Computed values

Mo (molybdenum) (Im-3m), cleavage fracture on a (100) plane decorated with Si_Mo substitutional defects, Si areal density 2.52 nm⁻², i.e. 1 per 4 in-plane primitive cells, uncharged cell, interlayer spacing 1.58 Å at the cut
functional: DFT-r2SCAN
remark: r2SCAN probably overstates the clean faces' magnetism
normal traction T$_{n}$ at rigid opening δ = 0.25 Å: 30.3 GPa
normal traction T$_{n}$ at rigid opening δ = 0.45 Å: 39.4 GPa
normal traction T$_{n}$ at rigid opening δ = 0.6 Å: 40.9 GPa
normal traction T$_{n}$ at rigid opening δ = 0.65 Å: 40.8 GPa
normal traction T$_{n}$ at rigid opening δ = 0.9 Å: 37.3 GPa
normal traction T$_{n}$ at rigid opening δ = 1.4 Å: 25.7 GPa

the reaction SiH3N(CH3)2* → N(CH3)2* + SiH3* on Ru/Si-terminated CsCl-type RuSi(110) precovered with 4.1 N(CH3)2 per nm², 0.97 nm² cell
functional: optB88-vdW//rev-vdW-DF2
remark: the same calculation in rev-vdW-DF2 missed its lab check on clean surfaces' barriers; the saddle has no imaginary mode on a rigid slab; the surface itself rearranges; the layer rearranges into a higher form than its reference, and a lower one may exist; further bonds break past the saddle
apparent activation barrier, referenced to the gas-phase reactant: 0.76 eV
coverage-induced shift of the transition-state energy from its clean-surface value, both relative to the gas phase: 1.68 eV

rutile tin dioxide (P4$_{2}$/mnm), chromium atom occupying a tin lattice site, charge +1, spin 1/2, about D2h symmetry, nucleus: O with 1 Cr at 1.89 Å and 2 Sn at 2.15 Å, 1.89 Å from the atom with the most spin, mean of 2 alike
functional: r2SCAN on HSE06 geometries
remark: the ground state is unsure; in a test radical the isotropic part was over 25% off the all-electron value
¹⁷O Fermi contact term: 3.94 MHz
A$_{dip}$(¹⁷O) (A∥ = A$_{iso}$ + 2A_dip): 3.48 MHz

reaction Ir(EtCp)(cod)* → Ir(cyclo[CCH2CH2CHCHCH2CH2CH])(EtCp)* + H* on Ir(211) precovered with 7.7 NH per nm², 1.82 nm² cell, cod: 1,5-cyclooctadiene
functional: harmonic transition-state theory on optB88-vdW//rev-vdW-DF2
remark: the same calculation in rev-vdW-DF2 missed its lab check on clean surfaces' barriers; any barrier to entering the layer is left out; may be too fast, as any rise to the separated fragments isn't counted
log10(s$_{r}$) at 300 °C, with s$_{r}$ the reactive sticking coefficient without blocking by the layer: -1.7

interstitial H near the interface of amorphous Al2O3 on bixbyite In2O3(001), 0.9 Å into the bixbyite In2O3 from interface 1, bonded to 1 O at charge +1, bonded to 1 Al + 1 In at charge -1
functional: DFT-HSE06
remark: one site in one model
net spin moment of the cell at charge -1: 0.00 μB
shortest bond distance from the H atom, to a neighbouring Al, charge state -1: 1.689 angstrom
IAO charge of the H atom, charge state -1: -0.27 e

bare (110)-oriented surface of rutile-structured TiO$_{2}$, surface Ti atom (bonded to 5 O, and to O of the adsorbate; 1.3 Å below the adsorbate-free surface's top heavy atom; one of 2 alike) beside reacted hexafluoroacetylacetone (enol) (split into C5HF6O2 (on Ti) and H (on O)), surface concentration Γ = 0.87 nm⁻²
functional: r2SCAN on r2SCAN+rVV10 geometries
remark: other products may be lower; less sure, as electrons probably drifted into a level that the hole pulls down
Ti Bader charge (core-hole state, incl. hole charge): 2.12 e

organosilicate glass (SiCOH) with CH2 as a quarter of its bridges (modelled as Si32C16O48H32), reaction Si-O + H2S → Si-SH + H-O of one molecule with one Si-O bond, at one 1.63 Å bond picked for a low transition state, with the attacked Si bonded to 3 O and 1 C, and the leaving O to 2 Si at an angle of 138° to the bond
functional: r2SCAN+rVV10
remark: not checked against measurements; the glass is a bond-switching model
energy of the pre-reaction complex relative to the gas-phase molecule and the bare glass: -0.47 eV

the gas-phase protolysis SiH(N(CH3)2)3 + N2H4 → Si(N(CH3)2)3(NHNH2) + H2
functional: ωB97M-V//ωB97X-D3(BJ)
Δ$_{r}$H(298 K): -61.6 kJ/mol
Gibbs free energy change for the reaction at 100 °C and 1 bar: -43.2 kJ/mol
Gibbs free energy change for the reaction at 200 °C and 1 bar: -38.7 kJ/mol
Gibbs free energy change for the reaction at 300 °C and 1 bar: -34.6 kJ/mol
Gibbs free energy change for the reaction at 400 °C and 1 bar: -30.9 kJ/mol

gas-phase conversion of Ru(NH$_{2}$)$_{2}$F$_{3}$ to Ru(NH$_{2}$)$_{3}$F$_{2}$ via protonolysis by NH$_{3}$ with release of HF
functional: transition-state theory with Eckart tunneling on CCSD(T)//ωB97X-D3(BJ)
remark: the same calculation in ωB97M-V missed its lab check on rates; its basis overbinds saddles with such heavy atoms, so the barrier is probably too low
log10 rate constant (cm3 molecule-1 s-1, 100 °C, high-P limit): -14.3
log10 rate constant (cm3 molecule-1 s-1, 200 °C, high-P limit): -14.1
log10 rate constant (cm3 molecule-1 s-1, 300 °C, high-P limit): -14.0
log10 rate constant (cm3 molecule-1 s-1, 400 °C, high-P limit): -13.8

non-crystalline Ga$_{2}$O$_{3}$, O atom (bonded to 3 Ga at 1.84 to 1.96 Å) (the lower in coupling of 2 such), defect-free, melt-quenched sample 6
functional: r2SCAN with semicore states
remark: such values missed their lab check; a learned potential made the glass
¹⁷O quadrupole coupling constant (C_Q): 5.85 MHz

reaction Ti(CH3NCH2)(N(CH3)2)3* → Ti(N(CH3)2)3* + CH3NCH2* on Si/Ti-terminated Ti5Si3(0001)
functional: rev-vdW-DF2
remark: this method puts whole depositions too far uphill; the program warned about an electronic state
reaction energy E$_{rxn}$, non-interacting separate adsorbates: -1.45 eV

clean amorphous HfO$_{2}$ after addition of HCl at 5.0 nm⁻², recoil ejection of HfCl3 from the surface, 11.77 eV recoil along the outward surface normal applied to HfCl$_{3}$ as a unit, bridging ligands included, 3 Hf-O and 2 Cl-Hf surface bonds, Hf 2.27 Å beneath the topmost atom, 1.19 nm² supercell, T = 0 K, single MD trajectory, fragment taken as the kicked atoms with any ligands carried along, less any that detached
functional: r2SCAN molecular dynamics
remark: may be off, as the trajectory didn't conserve energy well; a learned potential made the glass
surface-ward force on the departing fragment at 19.3 fs: 6.06 eV/Å
surface-ward force on the departing fragment at 40.3 fs: 5.87 eV/Å
surface-ward force on the departing fragment at 66.97 fs: 3.70 eV/Å
surface-ward force on the departing fragment at 98.47 fs: 0.55 eV/Å
surface-ward force on the departing fragment at 137.47 fs: 2.09 eV/Å
surface-ward force on the departing fragment at 183.97 fs: 0.02 eV/Å

TiN(111), with a full layer of O in the places of the next N, recoil ejection of N from the surface, kick along the outward normal to the N atom, which has 6 N-Ti bonds to the surface and lies 2.18 Å below the highest atom, 0.93 nm² cell at 0 K, one trajectory after a recoil of 18.31 eV
functional: r2SCAN molecular dynamics
magnetisation integrated within the N's atomic spheres at t = 37.29 fs: 1.61 μB
magnetisation integrated within the N's atomic spheres at t = 48.36 fs: 1.84 μB
magnetisation integrated within the N's atomic spheres at t = 57.92 fs: 1.90 μB
magnetisation integrated within the N's atomic spheres at t = 69.2 fs: 1.92 μB

threefold-coordinated Ge atom with one dangling bond and three O neighbours, near the interface between GeO$_{2}$ and Ge(001), 3.7 Å into the amorphous GeO2 from interface 2, total charge 0, reaction: Ge-H + NH3 → Ge-NH2 + H2
functional: HISS
remark: one path at one site in one model; the bonds that change differ from those named; the products have a lower arrangement; not checked against measurements
energy of the transition state relative to the final state: 1.11 eV
energy of reaction (final minus initial state): 0.23 eV

perovskite BaTiO$_{3}$:Sr,Hf (2 Sr_Ba + 2 Hf_Ti per 8 f.u.), solid solution modeled by a single SQS, zero applied stress, Cm space group, a ≤ b ≤ c in pseudocubic notation
functional: r2SCAN+rVV10
remark: not checked against measurements; the cell is polar, so this may be a frozen ferroelectric's response; includes local shifts around the defects
ionic polarization P$_{ion}$ (nominal charges): 20.2 μC cm⁻²

La$_{2}$O$_{3}$(0001) (hexagonal, hydroxylated, 10.0 OH/nm²), Cl atom (in AlClHO; bonded to Al; accepting an H bond from O) of the adsorbed product of the step O-AlCl2* + H2O → O-AlCl(OH)* + HCl (earlier: AlCl3 monomer binds at O-H and loses Cl as HCl), surface concentration Γ = 0.83 nm⁻²
functional: HSE06 ΔSCF on r2SCAN+rVV10 geometries
remark: its lab check passed, but had no case like this; one of several forms of this termination; the surface is metastable, as it has a lower form; the product may have lower forms; a little less sure, as it converged slowly
E$_{B}$(Cl 2p3/2) (adsorbate-free surface E$_{vac}$ = 0, calibrated to one experimental line): 202.99 eV

Al/Rh-terminated RhAl(110) with one Rh atom 4.3 Å below the surface replaced by Nb
functional: BEEF-vdW on rescaled rev-vdW-DF2 geometries
remark: the same calculation in rev-vdW-DF2 missed its lab check on pure metals
energy to replace one rhodium atom with niobium using the elemental solids as reservoirs: 3.11 eV

atomic H on Al–Ir-terminated IrAl(110) in the presence of 5.9 adsorbed Al(CH$_{3}$) per nm², slab cell with a surface area of 1.02 nm²
functional: rev-vdW-DF2
remark: this method missed its lab check on clean surfaces
formation energy referenced to gas-phase H$_{2}$: -0.17 eV
adsorption energy relative to that on the clean surface (positive = destabilized): 0.45 eV

the gas-phase dissociative electron attachment e⁻ + In(NH2)(NHtBu)2 → In(NHtBu)2 + NH2⁻
functional: ωB97M-V//ωB97X-D3(BJ)
remark: not checked against measurements
reaction threshold energy from thermochemistry at 0 K: 2.42 eV

clean AlAs(110), reaction Ga(C2H5)3(g) → Ga(C2H5)2* + C2H5* (dissociative adsorption; Ga(C2H5)2 goes to the As atom and C2H5 to the Al atom) at two bonded surface atoms (bare Al and bare As), 1.36 nm² cell
functional: ωB97M-V//r2SCAN+rVV10
remark: r2SCAN+rVV10 missed its lab check on barriers; a lower path may exist
E$_{a}$ (relative to the adsorbed state): 0.22 eV
saddle-point energy relative to the separated reactants: -1.35 eV
ΔE‡_rev: 0.66 eV
overall energy barrier (largest rise from any state to a later one): 0.22 eV

the reaction SiH3N(C(CH3)(NCH(CH3)2))(CH(CH3)2)* → iPr-amd* + SiH3* on Si-terminated CoSi2(111), iPr-amd: N,N'-diisopropylacetamidinate
functional: optB88-vdW//rev-vdW-DF2
remark: the same calculation in rev-vdW-DF2 missed its lab check; a lower, chelated state may have been missed
activation energy from the adsorbed reactant: 0.79 eV

CuAl$_{2}$ (copper dialuminide) (I4/mcm), copper vacancy neighboring the fluorine interstitial
functional: DFT-r2SCAN
remark: not checked against measurements; only metastable, as the same atoms are lower as a pair
E$_{f}$ − E$_{f}$,min for F sites, Cu-rich limit bounded by zero native defect formation energy: 1.60 eV
E$_{f}$ − E$_{f}$,min for F sites, Al-rich limit bounded by zero native defect formation energy: 0.71 eV
relative formation energy of F (most stable site = 0) at chemical potentials midway between the two limits: 1.15 eV

MoI$_{4}$ at Si-terminated MoSi$_{2}$(112) (tetragonal polymorph) precovered by 4.0 N(CH$_{3}$)$_{2}$ per nm², slab cell with a surface area of 1.24 nm²
functional: rev-vdW-DF2
remark: this method missed its lab check on clean surfaces; it may split as it lands
adsorption energy (negative values indicate binding): -0.60 eV

intermediate for aqueous cleavage of the Ge-O bond in the GeH(SiH$_{3}$)$_{2}$-OH cluster model of SiGe by HF in the presence of H$_{3}$O⁺, 3 further explicit waters, etchant at 1 mol/L, its parts already together, associative path; at this point: adduct
functional: ωB97M-V/SMD//B3LYP-D4
bond order (Wiberg) of the Ge–O linkage to the departing fragment: 0.16
IAO charge on the central Ge atom: 0.51 e
IAO charge on the leaving O: -0.76 e
WBI(Ge–F, new bond): 0.47

O vacancy with 2 Al substituting for 2 neighboring Hf near the a-HfO$_{2}$/a-InGaZnO$_{4}$ interface, 5.7 Å into the a-HfO$_{2}$ from interface 1
functional: DFT-r2SCAN
remark: one site in one model; the glass itself may hold the carrier; the defect moves or rebonds away from this site; includes a wider rearrangement of the stack; the same calculation in HSE06 missed its lab check
(+2/0) charge transition level above the VBM of amorphous InGaZnO$_{4}$: 0.54 eV

elementary step AlH(CH$_{3}$)$_{2}$* ⟶ AlH(CH$_{3}$)* + CH$_{3}$* on Al$_{3}$Ti(110) (Al termination) precovered with 3.6 CH$_{3}$CH(CH$_{3}$)O/nm², slab cell with a surface area of 1.4 nm²
functional: optB88-vdW//rev-vdW-DF2
remark: the same calculation in rev-vdW-DF2 missed its lab check on clean surfaces' barriers; the layer rearranges into a higher form than its reference, and a lower one may exist; only an estimate, as no saddle converged; the clean surface's value is doubtful
coverage-induced shift of the transition-state energy from its clean-surface value, both relative to the gas phase: 0.51 eV

interstitial H in a non-crystalline In-Si-Zn mixed oxide (In:Si:Zn = 3:1:2 by moles of metal), averaged across sites
functional: DFT-r2SCAN
remark: a learned potential made the glass; not checked against measurements; the RPA puts such levels lower in energy; some of its traps are shallow in r2SCAN, and may ionise in a larger cell
transition level ε(+/-) measured down from the CBM: -0.75 eV
energy separation E$_{C}$ − E$_{T}$ for the +1/-1 transition, each charge state having made any downhill hop: -0.75 eV

gas-phase silylation MnCp2 + SiH4 → Mn(SiH3)Cp + CpH
functional: transition-state theory with Eckart tunneling on ωB97M-V//ωB97X-D3(BJ)
remark: not checked against measurements; a ground state's spin is unsure
log10 rate constant (cm3 molecule-1 s-1, 100 °C, high-P limit): -32.7
log10 rate constant (cm3 molecule-1 s-1, 200 °C, high-P limit): -28.5
log10 rate constant (cm3 molecule-1 s-1, 300 °C, high-P limit): -25.6
log10 rate constant (cm3 molecule-1 s-1, 400 °C, high-P limit): -23.6

zinc-blende gallium arsenide (F-43m), lithium interstitial neighboring antisite gallium on the arsenic sublattice, charge 0, Cs but nearly C3v symmetry, local vibrational mode: the 3rd highest of 4
functional: RPBE at r2SCAN's lattice
harmonic frequency calculated in the 64-atom host supercell with one k-point: 367 cm⁻¹

(001) surface of hydroxylated monoclinic ZrO$_{2}$, 7.5 bridging OH groups per nm², following adsorption of 1.9 HF per nm², 1.07 nm² slab cell
functional: r2SCAN+rVV10
mean Bader charge of added F bonded to 1 Zr: -0.76 e
mean F-Zr bond length for added F bonded to 1 Zr: 2.001 angstrom

polar o-HfO$_{2}$ with 6.25% of the cations replaced by Y and 1.56% of the O sites left vacant as compensation, (111) film, +1% biaxial strain, Hf$_{30}$Y$_{2}$O$_{63}$ SQS cell, homogeneous polarization switching via Pbcm with O crossing the cation planes
functional: r2SCAN+rVV10
transition-state cell volume normalized per cation site: 33.31 Å³
calculated bandgap (at the transition state): 3.87 eV

amorphous oxide with a metal composition of In:Ga:Zn = 1:4:1, O atom (bonded to 2 In and 2 Ga; 2.81 Å from the defect) at an O vacancy holding one H (charge -1; as H on metal; the missing O was bonded to 1 In, 2 Ga and 1 Zn; nearest metals Zn at 2.1 Å, In at 2.2 Å, Ga at 2.2 Å, Ga at 2.8 Å and Zn at 3.1 Å)
functional: DFT-r2SCAN
remark: such values missed their lab check; a learned potential made the glass; it may ionize in a larger cell; metals trap two of the electrons, and in HSE06 such forms are almost never as stable as charge +1
¹⁷O quadrupole coupling constant (C_Q): -2.33 MHz
EFG asymmetry parameter η: 0.75